Simulation summary

CoPtSi (F-43m) was studied in r²SCAN, where its enthalpy of formation equals -0.5 eV/atom.
NbO₄RbSr (P2₁/m) was studied in r²SCAN, where its enthalpy of formation equals -2.8 eV/atom.